Computed values

When CuAu-ordered GaAlN2 (shear strain of +3% between the [110] and [001] directions) is calculated with WC, the strain-induced change in total energy is 4.940 meV per atom and the shear stress τ is 4.785 GPa.
We ran GFN1-xTB (tight binding) on alpha-silicon nitride (+2% biaxial strain parallel to (0001), zero out-of-plane strain) and found that its strain-induced change in total energy is 11.93 meV per atom and its half-trace of the in-plane stress tensor (compression negative) is 8.155 GPa.
We ran PBEsol on SrLa2P2Cl2 (Cc) (+0.5% biaxial strain in the (001) plane) and found that its strain-induced change in total energy is 0.167 meV per atom and its half-trace of the in-plane stress tensor (compression negative) is 0.279 GPa.
When Cd2 S1 Se1 (P-4m2, #115) ((001) plane strained biaxially by -1.2%) is calculated with Stillinger-Weber (force field), the strain-induced change in total energy is 2.554 meV per atom and the half-trace of the in-plane stress tensor (compression negative) is -1.317 GPa.
When wurtzite mercury sulfide (-3.6% uniaxial deformation along [11-20]) is calculated with BLYP, the strain-induced change in total energy is 4.419 meV per atom and the applied uniaxial stress (σ > 0 for tension) is -1.351 GPa.
When Bi1 Nb1 Te4 (Imma, #74) ((010) plane strained biaxially by -1%) is calculated with PET-OMAD-S (machine-learned potential), the strain-induced change in total energy is 0.420 meV per atom and the half-trace of the in-plane stress tensor (compression negative) is -0.164 GPa.
We ran PET-OMAD-S (machine-learned potential) on Al1 As3 Ga2 (P3m1, #156) ((10-10) plane strained biaxially by -1.6%) and found that its strain-induced change in total energy is 4.906 meV per atom and its half-trace of the in-plane stress tensor (compression negative) is -2.185 GPa.
When Br1 In2 Ni3 P1 (R3m, #160) ((0001) plane strained biaxially by -2%) is calculated with PET-OMat-S (machine-learned potential), the strain-induced change in total energy is 5.622 meV per atom and the half-trace of the in-plane stress tensor (compression negative) is -2.745 GPa.
We ran PBE on Be1 Ga2 O4 (P21/m, #11) (+3.6% biaxial strain parallel to (001), zero out-of-plane strain) and found that its strain-induced change in total energy is 28.03 meV per atom and its half-trace of the in-plane stress tensor (compression negative) is 10.00 GPa.
When Ba2BiSbO6 (P4/mmm) (+2.4% shear strain between [001] and [110]) is calculated with PET-OMAD-S (machine-learned potential), the strain-induced change in total energy is 1.311 meV per atom and the shear stress τ is 1.118 GPa.
We ran PBE on K2TaNbO6 (P4mm) (-2% biaxial strain in the (001) plane) and found that its strain-induced change in total energy is 10.86 meV per atom and its half-trace of the in-plane stress tensor (compression negative) is -5.840 GPa.
When Ruddlesden-Popper strontium orthostannate (I4/mmm, #139) (+1.5% biaxial strain parallel to (001), zero out-of-plane strain) is calculated with PBE, the strain-induced change in total energy is 4.714 meV per atom and the half-trace of the in-plane stress tensor (compression negative) is 3.343 GPa.